DFT results

With transition-state theory on r²SCAN+rVV10, we obtain for pentakis(dimethylamido)tantalum adsorbed on a full inhibitor layer of acetic acid (bound by AcOH → C2H3O2* + ½ H2; 6.7 per nm²) on clean Cu(111) surface (1.48 nm² supercell, gas pressure 10 Pa) (remark: not checked against measurements; with estimated vibrations) a base-10 logarithm of the equilibrium fractional coverage of the intact adsorbate at 250 °C, without reactions of -10.9.

With transition-state theory on optB88-vdW//r²SCAN+rVV10, we obtain for trimethoxy(propyl)silane adsorbed on bare TiN(100) (1.16 nm² cell, gas at 10 Pa) (remark: not checked against measurements; crowded by its periodic images) a base-10 logarithm of the equilibrium fractional coverage of the intact adsorbate at 250 °C, without reactions of 0.0.

With transition-state theory on HSE06-D3(BJ)//r²SCAN+rVV10, we obtain for tricarbonyl(trimethylenemethane)ruthenium adsorbed on a full inhibitor layer of (3-aminopropyl)triethoxysilane (bound by APTES + H* → SiC7H18NO2* + C2H6O; 1.4 per nm²), less one molecule per cell, on amorphous SiO₂ with 4.1×10¹⁴ OH/cm² (1.45 nm² supercell, gas pressure 10 Pa) (remark: not checked against measurements; one patch of a glass that a learned potential made; the slab has a lower form; with estimated vibrations) a base-10 logarithm of the equilibrium fractional coverage of the intact adsorbate at 250 °C, without reactions of -6.0.

Calculations on tetrakis(dimethylamido)molybdenum adsorbed on a full inhibitor layer of acetylacetone (enol) (bound by Hacac + OH* → C5H7O2* + H2O; 3.6 per nm²), less one molecule per cell, on amorphous Al2O3 with 7.2 OH per nm² (1.11 nm² cell, gas at 10 Pa) with transition-state theory on r²SCAN+rVV10 (remark: not checked against measurements; one patch of a glass that a learned potential made; the slab has a lower form; with estimated vibrations) yield a base-10 logarithm of the equilibrium fractional coverage of the intact adsorbate at 250 °C, without reactions of -8.2.

With transition-state theory on r²SCAN+rVV10, we obtain for tricarbonyl(cycloheptatriene)molybdenum adsorbed on β-Si₃N₄(0001) with 6.0 × 10¹⁴ cm⁻² OH and 6.0 × 10¹⁴ cm⁻² NH (1.50 nm² supercell, gas pressure 10 Pa) (remark: not checked against measurements; the slab has a lower form) a base-10 logarithm of the equilibrium fractional coverage of the intact adsorbate at 250 °C, without reactions of -7.1.

With transition-state theory on r²SCAN+rVV10, we obtain for bis(cyclopentadienyl)ruthenium adsorbed on amorphous HfO₂ with 6.7×10¹⁴ OH/cm² (1.19 nm² supercell, gas pressure 10 Pa) (remark: not checked against measurements; one patch of a glass that a learned potential made) a base-10 logarithm of the equilibrium fractional coverage of the intact adsorbate at 250 °C, without reactions of -2.9.

With transition-state theory on rev-vdW-DF2//r²SCAN+rVV10, we obtain for methoxo(methyl)bis(methylcyclopentadienyl)hafnium adsorbed on a full inhibitor layer of aniline (bound by aniline → C6H6N* + ½ H2; 1.9 per nm²), less one molecule per cell, on bare Ru(0001) (1.57 nm² cell, gas at 10 Pa) (remark: not checked against measurements; with estimated vibrations) a base-10 logarithm of the equilibrium fractional coverage of the intact adsorbate at 250 °C, without reactions of -2.5.

Calculations on tetrakis(dimethylamido)molybdenum adsorbed on a full inhibitor layer of acetylacetone (enol) (bound by Hacac → C5H7O2* + ½ H2; 3.3 per nm²) on clean Mo(110) surface (1.54 nm² supercell, gas pressure 10 Pa) with transition-state theory on rev-vdW-DF2//r²SCAN+rVV10 (remark: not checked against measurements; with estimated vibrations) yield a base-10 logarithm of the equilibrium fractional coverage of the intact adsorbate at 250 °C, without reactions of -9.6.

With transition-state theory on optB88-vdW//r²SCAN+rVV10, we obtain for Mo(CO)6 adsorbed on a full inhibitor layer of benzotriazole (bound by benzotriazole → C6H5N3*; 2.0 per nm²) on clean W(110) surface (1.48 nm² supercell, gas pressure 10 Pa) (remark: not checked against measurements; with estimated vibrations) a base-10 logarithm of the equilibrium fractional coverage of the intact adsorbate at 250 °C, without reactions of -8.8.